Simulation summary

GGA-PBEsol run on TiMo2SnSe8 (space group C2/m), on the lattice of TiMo2SnS8 finished: density of states within about 0.4 eV of the Fermi energy = 0.458 states/eV per atom